DFT results

H stripping from AlH3(N(CH3)3)* to AlH2(N(CH3)3)* + H* on Ru(0001) precovered with 11.8 F per nm², slab area 1.02 × 10⁻¹⁴ cm² per cell | r2SCAN+rVV10//rev-vdW-DF2 (remark: the same calculation in rev-vdW-DF2 missed its lab check on clean surfaces' barriers; the saddle has no imaginary mode on a rigid slab; the saddle is mainly another motion than the bond's breaking; the clean surface's value is doubtful) | ΔETS relative to the clean surface (gas-phase reference for both): 0.38 eV
bond-breaking step MoOF4* → MoOF3* + F* on boron-precovered molybdenum (110), 23.2 B nm⁻², slab area 1.12 × 10⁻¹⁴ cm² per cell | r2SCAN+rVV10//rev-vdW-DF2 (remark: the same calculation in rev-vdW-DF2 missed its lab check on clean surfaces' barriers; DFT didn't follow the whole path; it binds differently on the clean surface) | ΔETS relative to the clean surface (gas-phase reference for both): 3.46 eV